Within r²SCAN, thortveitite-type In2Ge2O7 (ε_biax = +1.5% in the (001) plane, all other strains zero) (remark: doubtful: two programs disagree under PBEsol) is found to have a longest distance from In to its first shell of neighbours of 2.261 Å.